DFT results

β-Si₃N₄(0001) with 6.0 NH₂/nm² and 6.0 NH/nm², band of the symmetric N-H stretch of hydrogen-bonded NH2 bonded to Hf and Si (one mode per cell) at the reacting site after the step N-HfCl3* + N2H4 → N-HfCl2(NHNH2)* + HCl (earlier: HfCl4 binds at N-H and loses Cl as HCl), 1.5 nm² cell; PBEsol (remark: not checked against measurements; the product may have lower forms; rough, from few k-points); IR intensity per cell summed over both in-plane directions: 160 km/mol
the reaction N2H4* → 2 NH2* on Rh(211) precovered with 2.8 CH2CHCH2 per nm², 1.07 nm² cell; r²SCAN+rVV10//rev-vdW-DF2 (remark: not checked against measurements; the slab's lower magnetic state isn't used); ΔE_rxn (species adsorbed separately): -1.75 eV
baddeleyite (zirconium dioxide), La_Zr-Y_Zr associate, charge 0, atom: O with 2 Zr at 2.00 to 2.12 Å and 1 La at 2.23 Å, 2.2 Å from the defect; PBEsol ΔSCF on r²SCAN geometries (remark: such values missed their lab check); oxygen 1s core-electron binding energy minus its value at the same site in the defect-free lattice: -0.26 eV; O 1s core-level binding energy shift relative to the average over O sites in the perfect crystal: -0.48 eV
cubic diamond (carbon), Mg_C center, neutral, 2 unpaired electrons; PBEsol (partly with r²SCAN force constants) + T-matrix and Boltzmann transport (remark: the same calculation in r2SCAN missed its lab check; leaves out scattering by the defect's spin or reorientation; rough, as its spin state depends on the k-points; sensitive to a small gap between the defect's levels); defect concentration giving ΔκL/κL,0 = −10% at 300 K: 5.4e+17 cm^-3; defect concentration giving ΔκL/κL,0 = −50% at 300 K: 8e+18 cm^-3